Calculated properties

formula; system; theory; remark; adiabatic ionization energy [eV]
gaseous PdCp2; name: bis(cyclopentadienyl)palladium; PBE0-D3(BJ)//ωB97X-D3(BJ); "not checked against measurements; a ground state's spin is unsure; a structure keeps a stray imaginary mode"; 5.90
gaseous Y(OiPr)2; name: diisopropoxoyttrium; ωB97M-V//ωB97X-D3(BJ); not checked against measurements; 5.28